Calculated properties

Compound & Symmetry & Functional & Formation energy of a 5 nm particle, from slabs that a learned potential relaxed and DFT didn't [eV per atom] \\
\hline
TaInS2 & P-6m2, no. 187 & r2SCAN+rVV10, with faces that a learned potential relaxed and DFT didn't & -0.871 \\
Zn3LaAs3 & Pnma, no. 62 & r2SCAN+rVV10, with faces that a learned potential relaxed and DFT didn't & -0.580 \\
Cd7MgO8 & P3m1, no. 156 & r2SCAN, with faces that a learned potential relaxed and DFT didn't & -1.241 \\
cubic perovskite CoSrO3 & - & r2SCAN, with faces that a learned potential relaxed and DFT didn't & -1.858 \\